Calculated properties

CaSiO2S (P4mm) by HSE06 hybrid DFT -> computed band-gap energy 2.45 eV
ZnCa2SSe2 (Cmc21) by DFT (PBEsol) -> directionally averaged hole effective mass (harmonic mean) 0.441 m_e, arithmetic mean of the Voigt and Reuss shear moduli 14.18 GPa, Hill-averaged Young's modulus 38.52 GPa, isotropic Poisson ratio (VRH) 0.358, longitudinal wave velocity of the polycrystalline aggregate 4.314 km/s
Ga2Ca2Se5 (P-3m1) by rev-vdW-DF2 -> ΔH_f -1.18 eV atom⁻¹
BeZnSn2P2As2 (P1) by mTASK -> computed band-gap energy 1.57 eV